DFT results

1. o-HfO2 (Pca21), Al_Hf, charge 0, spin 1/2, about C1 symmetry, nucleus: O with 3 Hf at 2.01 to 2.22 Å, 2.67 Å from the atom with the most spin: HSE06 (remark: a lower, rearranged state exists; the electron may be partly the host's own) ¹⁷O isotropic hyperfine coupling constant -10.6 MHz, ¹⁷O anisotropic hfi parameter (A∥ − a)/2 -9.38 MHz, quadrupolar coupling constant χ of oxygen-17 1.88 MHz, asymmetry parameter η 0.48, local spin population from Voronoi analysis 0.052 electrons, N_s↑ − N_s↓ in the atom's PAW sphere 0.002 electrons
2. NiAl (Pm-3m), [001]-oriented step edge on the (110) face, (210) vicinal, 6.1 Å terraces, step height 1 layer, no reconstruction, 2nd-lowest-energy edge termination (PBEsol, midpoint μ), min. CN = 8 at Ni, Al deficit 0.5 atoms/period vs bulk + terraces, reported site: Al with CN = 13 (r_cut = 2.98 Å): PBEsol displacement Δz from the ideal bulk site along the outward normal of the vicinal surface 0.01 Å, mean signed deviation of bond lengths from their bulk values -0.4 %
3. short-circuited metal-insulator-metal stack (metal: Mo(110), insulator: wurtzite Al0.67Sc0.33N(0001)), 8 cation planes thick, ordered alloy with zigzag chains of the rarer cation, bcc Mo strained to fit the film, abrupt single-domain model, with 2/3 N added for each outermost cation at its top interface: LDA on r2SCAN+rVV10 geometries (remark: not checked against measurements; an electrode reconstructed; such voltages were far off in lab checks, mostly with the wrong sign) top-minus-bottom electron barrier asymmetry at D = 0, expressed as a voltage 0.45 V
4. AlCl3 on amorphous Si2N2O with NH2, OH and NH surface densities of 1.7, 3.4 and 3.4 nm⁻², 0.85 intact molecules per nm²: RPBE-D3//r2SCAN+rVV10 (remark: not checked against measurements; one small patch, and a learned potential made the glass; the surface is metastable, as it has a lower form; a bond of the surface opens) E_ad referenced to 0.5 Al2Cl6 -1.51 eV
5. RhAl(110)/Pca2_1-ZrO2(001)/RhAl(110) heterostructure under short-circuit boundary conditions, single-domain slab with 8 cation planes, RhAl in the CsCl structure strained to fit it, atomically abrupt interfaces, polarization measured from the cubic fluorite structure: TASK on r2SCAN+rVV10 geometries (remark: the same calculation in r2SCAN+rVV10 missed its lab check; includes any change in the interface's bonding) change in electron barrier height on polarisation reversal (pointing away from the electrode minus towards it) -0.29 eV
6. biaxially strained (+1.5%) clean Si(001)-(2×1), neutral Sb atom on Si's site, 2.44 nm² surface cell: rev-vdW-DF2//r2SCAN+rVV10 (remark: r2SCAN+rVV10 missed its lab check) ΔE(9→top), negative when favorable -1.48 eV, segregation energy from layer 9 to layer 2, negative if favorable -0.46 eV, E(layer 3, between dimer rows) − E(layer 9) -0.35 eV, E_seg(9→3), site below a dimer row, negative = favourable -0.13 eV, E_seg(9→4), inter-row site, negative = favourable -0.30 eV, ΔE_seg (L9 → L4, sub-dimer-row site), <0 favourable -0.22 eV
7. alpha-TeO2 (P41212), interstitial F: HSE06 (remark: a lower state may be missing; the host's gap may be too narrow; this method missed its lab check) E(+/-) - E_VBM 1.40 eV, E_CBM - E(+/-) 2.81 eV
8. β-Si3N4, N_Si, charge +2, spin 1/2, about Cs symmetry, nucleus: Si with 4 N at 1.72 to 1.73 Å, 1.72 Å from the atom with the most spin, the lower in isotropic coupling's size of 2 such: PBEsol on HSE06 geometries (remark: the isotropic part lacks core polarization) ²⁹Si isotropic hyperfine coupling constant 23.8 MHz, ²⁹Si anisotropic hyperfine parameter b (with A∥ = a + 2b) 0.77 MHz
9. free-standing (-111) slab of monoclinic (P21/c) ZrO2 with 5 cation layers, F substituted for O at 2 F per O, 1 O replaced per 44 Å² on each face: one-shot HSE06 on r2SCAN+rVV10 orbitals and geometries (remark: not checked against measurements; the k-mesh can miss a band edge) electron affinity from the bulk CBM, averaged over both surfaces 2.76 eV
10. Σ5 (210)[001] symmetric tilt grain boundary in rock-salt MgO: PBEsol (remark: not checked against measurements) W_sep 1.96 J m-2
11. second transition state in the aqueous cleavage of the Si-O bond of SiF3-OSi(OH)3 (a cluster model of SiO2) by OH⁻ with N(CH3)4⁺, 3 further explicit waters, etchant at 1 mol/L, its parts already together, associative path; at this point: Si-O forms: ωB97M-V/SMD//B3LYP-D4 Wiberg bond order (WBO) of the silicon–oxygen bond to the leaving group 0.61, IAO atomic charge at the Si centre 1.98 e, intrinsic atomic orbital (IAO) charge of the departing oxygen -1.04 e, Si-O Wiberg bond order (forming bond) 0.05
12. amorphous In-Ga-Zn-O (In:Ga:Zn = 2:2:1), O atom (bonded to 1 In and 2 Ga at 1.80 to 2.17 Å) (the lower in coupling of 2 such), pristine, quenched model 3: r2SCAN (remark: such values missed their lab check; a learned potential made the glass; the sign means little, as η is near 1) ¹⁷O NMR quadrupolar coupling parameter C_Q -4.28 MHz, electric field gradient asymmetry parameter 0.98
13. YAl3N4 (Cm), Cu_Al, ordered alloy, Wyckoff position 2a, coordinated by 4 N at an average distance of 1.96 Å: r2SCAN (remark: the spin is unsure) number of unpaired spins in charge state +4 0.0, number of unpaired spins in charge state +3 1, number of unpaired spins in charge state -1 1, number of unpaired spins in charge state -2 0.0, local magnetic moment on the Cu atom in charge state +3, within its PAW sphere 0.16 μB, local magnetic moment on the Cu atom in charge state -1, within its PAW sphere 0.43 μB
14. Al_2 cluster on an h-BN monolayer, minimum-energy configuration found, non-reacted with the surface: HSE06+D3(BJ)//r2SCAN+rVV10 (remark: the same calculation in r2SCAN+rVV10 missed its lab check) energy per atom to break the cluster up completely into isolated adatoms on the surface 0.75 eV, binding energy of one atom to the rest of the adsorbed cluster, relative to an isolated adatom (positive if bound) 1.51 eV, cluster binding energy per atom with respect to atoms in vacuum (> 0 if bound) 1.18 eV
15. bare Mo(110) slab, W atom (in Cl3W; bonded to 3 Cl, and to 3 Mo of the surface) of the adsorbed product of the step WCl4* → WCl3* + Cl* (earlier: WCl5 dissociates at its bond to Cl), coverage 0.89 × 10¹⁴ cm⁻²: PBEsol ΔSCF on r2SCAN+rVV10 geometries (remark: its lab check passed, but had no case like this; its calibration, in a metal, may not carry over; the product may have lower forms; less sure for a transition metal in a compound) W 4f7/2 core-level binding energy relative to E_F (calibrated against one experimental peak) 31.24 eV
16. amorphous Ga-Zn oxide (Ga:Zn = 2:1), O atom (bonded to 2 Ga and 1 Zn; 2.82 Å from the defect) at interstitial H (charge -1; as a hydroxyl; nearest metals Ga at 2.4 Å, Ga at 2.4 Å, Ga at 2.5 Å, Ga at 2.5 Å and Ga at 2.6 Å): LAK on r2SCAN geometries (remark: such values missed their lab check; a learned potential made the glass; metals trap two of the electrons, and in HSE06 such forms are almost never as stable as charge +1) ¹⁷O NMR quadrupolar coupling parameter C_Q 4.81 MHz
17. NH3 adsorbed on Hf/N-terminated HfN(100): detailed balance with unit sticking on rev-vdW-DF2 (remark: this method missed its lab check on binding energies; the program warned about an electronic state) log₁₀ of the desorption rate coefficient in s⁻¹ at 200 °C 4.5, log₁₀ of the desorption rate coefficient in s⁻¹ at 300 °C 6.3, log₁₀ of the desorption rate coefficient in s⁻¹ at 400 °C 7.5
18. amorphous SiO2 with 4.1 OH per nm², reaction [C7H17NO2Si]H* + MoO2Cl2 → [C7H17NO2Si]MoO2Cl* + HCl at a full inhibitor layer of (3-aminopropyl)triethoxysilane (bound by APTES + H* → SiC7H18NO2* + C2H6O; 1.4 per nm²), 1.45 nm² cell, gas at 10 Pa: transition-state theory on optB88-vdW//r2SCAN+rVV10 (remark: not checked against measurements; one patch of a glass that a learned potential made; the slab has a lower form; with estimated vibrations) decadic logarithm of the rate coefficient in s⁻¹ for reaction out of the adsorbed state at 400 °C 5.0
19. polar orthorhombic (Pca21) Hf0.5Zr0.5O2, clamped to the polar phase's (001) plane at +1% biaxial strain, in its own lowest orientation, one quasi-random Hf16Zr16O64 cell: r2SCAN+rVV10 (remark: not checked against measurements) energy referenced to the polar Pca21 film -4.6 meV per formula unit
20. the gas-phase ligand exchange RuF5 + AlCl3 → RuClF4 + AlCl2F: ωB97X-D3(BJ) length of the first reactant's ruthenium–fluorine bond undergoing reaction 1.83 Å, Ru–F Mayer bond order in the first reactant (reacting bond) 0.89, Ru Hirshfeld charge (first reactant) 1.02 e, length of the reacting Al–Cl bond in the second reactant 2.07 Å, Mayer bond order of the reacting Al-Cl bond in the second reactant 1.27, Hirshfeld (stockholder) charge of aluminum in the second reactant 0.54 e
21. amorphous In-Ga-Zn-O (In:Ga:Zn = 1:1:2), Ga atom (bonded to 4 O; 3.94 Å from the defect) at an O vacancy holding one H (charge +1; as H on metal; the missing O was bonded to 1 In and 2 Zn; nearest metals Zn at 1.8 Å, Zn at 1.9 Å, In at 2.8 Å, Zn at 2.8 Å and Zn at 3.3 Å): r2SCAN (remark: such values missed their lab check; a learned potential made the glass) ⁷¹Ga quadrupolar coupling constant C_Q 7.8 MHz, electric field gradient asymmetry parameter 0.21
22. AlN, nearest-neighbor Vac_N–Vac_Al pair, charge -1, spin 1/2, about Cs symmetry, nucleus: Al with 3 N at 1.84 to 1.85 Å, with the most spin, mean of 2 alike: DD-PBE0 on HSE06 geometries ²⁷Al C_Q 20.3 MHz, local spin population from Voronoi analysis 0.254 electrons
23. the first transition state in the aqueous cleavage of the Si-N bond of SiF2-NH in the ring SiF2NH(SiH2NH)2 (a cluster model of silicon nitride) by HF with H3O⁺, 3 further explicit waters, etchant at 1 mol/L, its parts already together, associative path; at this point: Si-F forms and H transfer: B3LYP-D4/C-PCM Si(central)–N(leaving) bond length 1.695 Å, imaginary frequency magnitude 71 cm-1, incipient Si–F bond length 2.834 Å, angle between the incoming and leaving groups at the reaction center 73 deg
24. gas-phase dissociation Hf(NMe2)2(OH)2 → Hf(NMe2)(OH)2 + NMe2: B2GP-PLYP-D3(BJ)//ωB97X-D3(BJ) (remark: not checked against measurements) bond cleavage energy at 0 K 4.03 eV
25. the bcc W(110) / 3 atomic planes of N-terminated rock-salt TiN(111) / bcc W(110) junction, listed from the bottom up, matched at 10:9:10 surface cells, strained by up to 1.3%, close-packed rows parallel: LAK + Landauer transport (remark: the same calculation in r2SCAN missed its lab check on sharp joins of pure metals; an idealized interface) resistance–area product (RA) 2.78 fΩ m², 1 − T̄ (T̄ = mean electron transmission probability) 66.4 %, G/A (Landauer) 0.2388 ×10¹⁵ S/m²
26. ZrO2 (polar orthorhombic, No. 29) doped with Nb on 6.25% of cation sites and N on 3.12% of anion sites, zero external stress, one Zr30Nb2O62N2 SQS supercell, one domain, index 1 for the long axis and 3 for the polar axis, pointing along P relative to fluorite: PBEsol (remark: not checked against measurements) piezoelectric tensor element e33 -1.56 C m⁻², piezoelectric tensor element e31 -1.90 C m⁻², piezoelectric tensor element e32 -2.00 C m⁻², piezoelectric tensor element e15 -0.35 C m⁻², piezoelectric tensor element e24 0.86 C m⁻²
27. amorphous Ga-Zn oxide (Ga:Zn = 5:1), Ga atom (neighbours O at 1.80, 1.83 and 1.84 Å; nearest metal Ga at 2.59 Å; 1.89 Å from the defect) at an O vacancy holding one H (charge 0; as H on metal; the missing O was bonded to 3 Ga; nearest metals Ga at 1.9 Å, Ga at 1.9 Å, Ga at 2.0 Å, Ga at 3.6 Å and Zn at 3.7 Å): r2SCAN (remark: a learned potential made the glass; this form is never the stable one in HSE06) N_s↑ − N_s↓ in the atom's PAW sphere 0.061 electrons, α minus β p-electron population in the atom's PAW sphere 0.075 electrons, d contribution to the atomic spin moment inside the PAW sphere 0.015 electrons
28. Ru(0001) (clean surface), reaction Ru(tmm)(CO)3 → Ru(tmm)(CO)2* + CO* (Ru(tmm)(CO)3 = tricarbonyl(trimethylenemethane)ruthenium) at a full inhibitor layer of 3-hexyne (bound by hexyne → C6H9* + ½ H2; 3.2 per nm²), less one molecule per cell,, 1.57 nm² supercell: optB88-vdW//r2SCAN+rVV10 (remark: not checked against measurements; the inhibitors move aside, over an unknown barrier; the top may be a constrained point on the way into the layer) apparent activation energy relative to the separated reactants 0.94 eV, ΔE_TS = E_TS(with inhibitor) − E_TS(without inhibitor), best site on each surface 4.09 eV
29. glassy HfSiO4, reaction Si-O + H2 → Si-H + H-O of one molecule with one Si-O bond, at a typical Si–O–Si linkage of 133°, breaking bond 1.62 Å, target Si bonded to 4 O, leaving O to 2 Si: rev-vdW-DF2 on r2SCAN+rVV10 geometries (remark: not checked against measurements; a learned potential made the glass; the search is unsure in glasses with a metal) encounter complex energy relative to the infinitely separated molecule and glass -0.08 eV
30. second transition state in the aqueous oxidation of the Si-Si bond of SiH2(OH)-SiH2PH2 (a cluster model of phosphorus-doped silicon) by H2O2, 3 further explicit waters, etchant at 1 mol/L, multistep oxidation; at this point: 2 H transfers: B3LYP-D4/C-PCM Si-Si bond distance (bond to the leaving group) 2.372 Å, imaginary frequency magnitude 456 cm-1
31. LiIr (P-6m2), r2SCAN lattice parameters and atomic positions: HSE06 resistivity–mean free path product for transport along a, constant-λ approximation 5.43 ×10⁻¹⁶ Ω m², product of bulk resistivity and electron mean free path for current along c, with constant mean free path 1220 ×10⁻¹⁶ Ω m², ratio λ/⟨σ⟩ of mean free path to direction-averaged conductivity (constant λ) 8.12 ×10⁻¹⁶ Ω m²
32. isolated Mo adatom at the A step of stepped Rh(111) (square microfacet): PBEsol (remark: the adatom is metastable, as it's lower once it enters or rearranges the surface) step-foot site energy referenced to the terrace -1.213 eV